Computed values

formula, symmetry, theory, photon energy at which the direct absorption coefficient reaches 1 μm⁻¹ [eV], calculated absorption onset relative to the band gap [eV], photon energy at which the direct absorption coefficient reaches 10 μm⁻¹ [eV], optical absorption coefficient for vertical transitions at a wavelength of 589 nm [per μm], maximum theoretical PV efficiency for a 0.5-micrometer-thick absorber (direct absorption only) [%]
Na3MoCl6, P-31c, r²SCAN+U+rVV10 shifted to the HSE06 gap, 4.21, 0.44, 5.33, 0.00, 0.0
lithium lead oxide Li6Pb2O7, P-1, r²SCAN shifted to the HSE06 gap, 2.99, 0.18, 3.73, 0.00, 4.9